{"compound": "ZrTi4Pt3Si8", "space_group": "Pm", "system": "Co substituting for Pt (site 2 of 3), 1 in 6", "method": "r2SCAN", "density of states within about 0.4 eV of the Fermi energy [states/eV per atom]": 0.529}